Q: What does B2GP-PLYP-D3(BJ)//ωB97X-D3(BJ) give for e + MoClBr₃ → Cl + MoBr₃+ + 2e (dissociative ionization, gas phase) (remark: not checked against measurements)?
A: The thermochemical onset at 0 K is 12.04 eV.

Task: estimate the PBEsol on r²SCAN geometries result for an extra In atom in silicon-rich hydrogenated amorphous silicon nitride (SiN:H) with 13% H (mean over cells' lowest sites) (remark: not checked against measurements; the glass is a bond-switching model; a charge between them is left out, as it didn't stay on the guest; inside a band).
Answer: (3+/1+) defect level above the top of the valence band -0.50 eV

Task: estimate the LAK on r²SCAN geometries result for an O atom (bonded to 3 Ga at 1.83 to 2.02 Å) in amorphous In-Ga oxide (In:Ga = 1:2) (defect-free, quenched sample 1) (remark: such values missed their lab check; a learned potential made the glass).
Answer: electric quadrupole coupling constant C_Q of the O-17 nucleus 4.90 MHz

Task: estimate the HSE06 + transition-state theory with a kT/h prefactor result for Si dangling bond back-bonded to two Si and one O near the interface of the HfO₂/SiO₂/Si(001) stack (0.5 Å into the Si from interface 4, the lower (001) face of Si against SiO2, total charge 0, reaction: among the atoms of Si-H + HF, a step that breaks Si-H, O-H and Hf-F and forms Si-F, Hf-H and H-H) (remark: one path at one site in one model; a more direct path may be much lower; the start differs between HSE06 and r2SCAN; not checked against measurements).
Answer: log10(k_f/s⁻¹) with zero-point energy correction at 125 °C -24.4 and log10(k_f/s⁻¹) with zero-point energy correction at 400 °C -8.9